Calculated properties

Cu2 S1 Si1 Te3 Zn1 in No. 8 by strained cells' levels (r²SCAN, without spin-orbit coupling) → electrons' deformation potential 4.7 eV
silver tantalum sulfide Ag3TaS4 in No. 215 by strained cells' levels (r²SCAN, without spin-orbit coupling) → electrons' deformation potential 2.8 eV
copper magnesium indium selenide CuMg2InSe4 in No. 121, temperature: 600, bands: hse06, carriers: electrons, doping: 19 by strained cells' levels (r²SCAN, without spin-orbit coupling) → electrons' deformation potential 3.4 eV
bismuth tin telluride Bi2SnTe4 in No. 166 by strained cells' levels (r²SCAN, without spin-orbit coupling) → electrons' deformation potential 3.5 eV
silver indium selenide AgIn5Se8 in No. 111 by strained cells' levels (r²SCAN, without spin-orbit coupling) → electrons' deformation potential 1.8 eV
Na3Sb in P63/mmc by strained cells' levels (r²SCAN, without spin-orbit coupling) → electrons' deformation potential 1.8 eV
As1 Bi1 O4 in No. 88 by strained cells' levels (r²SCAN, without spin-orbit coupling) → electrons' deformation potential 6.7 eV
strontium lanthanum oxide Sr2La2O5 in No. 15, temperature: 600, bands: hse06, carriers: electrons, doping: 19 by strained cells' levels (r²SCAN, without spin-orbit coupling) → electrons' deformation potential 3.5 eV
magnesium zinc selenide MgZn2Se3 in No. 36, temperature: 900, bands: hse06, carriers: electrons, doping: 19 by strained cells' levels (r²SCAN, without spin-orbit coupling) → electrons' deformation potential 5.5 eV
defect chalcopyrite HgGa2S4 by strained cells' levels (r²SCAN, without spin-orbit coupling) → electrons' deformation potential 4.4 eV
α′-Ga2S3 in No. 9 by strained cells' levels (r²SCAN, without spin-orbit coupling) → electrons' deformation potential 4.8 eV
Bi2 Ge1 Te4 in No. 166 by strained cells' levels (r²SCAN, without spin-orbit coupling) → electrons' deformation potential 3.3 eV
alpha-As2Te3 in C2/m by strained cells' levels (r²SCAN, without spin-orbit coupling) → electrons' deformation potential 3.2 eV
scandium gallium telluride ScGaTe3 in No. 36 by strained cells' levels (r²SCAN, without spin-orbit coupling) → electrons' deformation potential 1.4 eV
barium yttrium telluride BaY2Te4 in No. 62 by strained cells' levels (r²SCAN, without spin-orbit coupling) → electrons' deformation potential 3.0 eV
chalcopyrite MgGeP2 by strained cells' levels (r²SCAN, without spin-orbit coupling) → electrons' deformation potential 2.9 eV
cesium bismuth selenide Cs3Bi7Se12 in No. 8 by strained cells' levels (r²SCAN, without spin-orbit coupling) → electrons' deformation potential 2.9 eV
Cd2GeSiAs4 in I-4 by strained cells' levels (r²SCAN, without spin-orbit coupling) → electrons' deformation potential 7.5 eV
Li2 Pb1 S4 Si1 in No. 121 by strained cells' levels (r²SCAN, without spin-orbit coupling) → electrons' deformation potential 1.3 eV
Cu2 S2 Se2 Si1 Zn1 in No. 5 by strained cells' levels (r²SCAN, without spin-orbit coupling) → electrons' deformation potential 6.6 eV
Hg1 Se2 Te1 in No. 12 by strained cells' levels (r²SCAN, without spin-orbit coupling) → electrons' deformation potential 2.3 eV
copper beryllium gallium selenide CuBeGaSe3 in No. 8 by strained cells' levels (r²SCAN, without spin-orbit coupling) → electrons' deformation potential 6.0 eV
CdBeS2 in I-42d by strained cells' levels (r²SCAN, without spin-orbit coupling) → electrons' deformation potential 4.5 eV
magnesium antimonide MgSb2 in No. 98 by strained cells' levels (r²SCAN, without spin-orbit coupling) → electrons' deformation potential 2.0 eV
Ge1 In2 N4 Zn1 in No. 31, temperature: 600, bands: hse06, carriers: electrons, doping: 19 by strained cells' levels (r²SCAN, without spin-orbit coupling) → electrons' deformation potential 4.5 eV
zinc indium gallium oxide ZnInGaO4 in No. 160 by strained cells' levels (r²SCAN, without spin-orbit coupling) → electrons' deformation potential 5.8 eV
ordered Cd0.5Zn0.5GeP2 in No. 82 by strained cells' levels (r²SCAN, without spin-orbit coupling) → electrons' deformation potential 4.1 eV
lithium phosphide Li3P in No. 194 by strained cells' levels (r²SCAN, without spin-orbit coupling) → electrons' deformation potential 3.6 eV
Cd4 Ge1 Se6 in No. 9 by strained cells' levels (r²SCAN, without spin-orbit coupling) → electrons' deformation potential 0.8 eV
ordered CdTe0.5Se0.5 in No. 160 by strained cells' levels (r²SCAN, without spin-orbit coupling) → electrons' deformation potential 3.9 eV
Ba3CeSe7 in Imm2 by strained cells' levels (r²SCAN, without spin-orbit coupling) → electrons' deformation potential 0.7 eV
CdGeN2 in Pna21 by strained cells' levels (r²SCAN, without spin-orbit coupling) → electrons' deformation potential 5.3 eV